Computed values

Task: estimate the r2SCAN result for Cs2Na4Rb2S3Se (I4mm, No. 107).
Answer: calculated band gap 2.88 eV

Q: What does PBEsol give for the (010) AlF3H2O2Pb surface (P-1, No. 2) (11.6 Å film)?
A: The calculated band gap is 3.98 eV.

Task: estimate the HISS+SOC result for CaSb2F12 (P-1).
Answer: calculated band gap 8.72 eV

Q: What does HISS+SOC give for Rb2SbF5 (Cmcm)?
A: The calculated band gap is 6.66 eV.